Simulation summary

| Formula | Symmetry | System | Theory | Remark | Result |
|---|---|---|---|---|---|
| gaseous V(O)Et3⁺ | - | doublet, rearranged, cation of: triethyloxovanadium | ωB97X-D3(BJ) | - | vanadium–oxygen distance 1.541 Å; shortest V–C distance 2.002 Å |
| Si(111), with one H on each top Si atom | - | etch step (*Si)GeI3 + H2O(g) → *SiH + GeI3(OH)(g) (H2O breaking the last Ge-Si back bond), 1.15 nm² cell | r²SCAN+rVV10 | its k-points omit Γ, so the gap may be too wide | position of the slab's highest filled level prior to reaction, with the vacuum level set to zero -5.56 eV; position of the slab's lowest empty level prior to reaction, with the vacuum level set to zero -4.14 eV; E_HOMO of the reacted slab (E_vac = 0, any gas product removed) -5.05 eV; E_LUMO − E_vac of the slab (after the step, any gaseous product desorbed) -3.62 eV |
| amorphous Ga-Zn oxide (Ga:Zn = 5:1) | - | O atom (bonded to 3 Ga; 3.75 Å from the defect) at an O vacancy holding two H (charge 0; as two H on metals; the missing O was bonded to 3 Ga; nearest metals Ga at 1.7 Å, Ga at 1.9 Å, Ga at 2.1 Å, Zn at 2.9 Å and Ga at 3.0 Å) | DFT (r2SCAN) | not checked against measurements; a learned potential made the glass; with the core hole its sign may differ | initial-state ΔBE(O 1s) vs. the O mean in the defect-free film 0.37 eV; initial-state O 1s core-level binding energy shift relative to the same atom in the defect-free structure 0.02 eV |
| α-cristobalite SiO2(101) with a single-silanol density of 4.9 nm⁻² | - | band of the C-C stretch of CH bonded to two C and Zr (mixed with the bend of CH bonded to two C and Zr; the higher in wavenumber of 2 such; 2 modes per cell) at the reacting site after the step O-SiMe3* + ZrCp(NMe2)3 → O-Zr(C5H5)(NMe2)2* + SiMe3(NMe2) (earlier: SiMe3(NMe2) binds at O-H and loses NMe2 as HNMe2), cell covering 1.6 square nanometres | r²SCAN+rVV10 | such values missed their lab check in r2SCAN+rVV10; the product may have lower forms | intensity-weighted average harmonic wavenumber 1392 cm-1; ω_harm (D in place of H) 1362 cm-1 |
| the aqueous cleavage of the Si-N bond of SiF3-NHBH2 (a cluster model of SiBN) by water (helped by H3PO4) | - | 3 further explicit waters, etchant at 1 mol/L, associative path | r²SCAN-D4/SMD//B3LYP-D4 | this method missed its lab check; ωB97M-V's Si-N barriers are far below those from measured etch rates | ΔG‡ at 25 °C (maximum rise in G from the reactants or any prior minimum) 52.2 kJ mol⁻¹; log10 of the Eyring rate constant per bond (s⁻¹) at 25 °C and 1 M etchant 3.6 |
| AlInSeTe2 monolayer (α-In2Se3 type, Te-Al-Se-In-Te bottom to top) | - | relaxed from polar initial positions, fourfold metal on the lower side, sixfold on the upper | r²SCAN+rVV10 | not checked against measurements | VB edge position at Γ relative to E_vac on the upper side -5.627 eV; E_CBM(M) − E_vac (top side) -4.592 eV |
| cubic Ge | Fd-3m, no. 227 | substitutional N solute on the Ge site at a coherent (111) twin boundary, q = 0, incl. its charge carrier as under heavy doping, this site minus the bulk site | HSE06 on r²SCAN geometries (VASP) | not checked against measurements; the cell has little or no gap | E_site at d = 1.2 Å from the fault center (hexagonal layer) -0.019 eV; E_seg (cubic stacking, 2.1 Å from the fault midplane) -0.055 eV |
| zinc blende BAs | - | As-on-B antisite defect (As_B), spin-polarized, total moment 1 μB at charge state +1 and 0 μB at charge state 0 | HISS | such barriers missed their lab check, and real ones can be far lower | Marcus electron-capture barrier, q = +1 0.93 eV |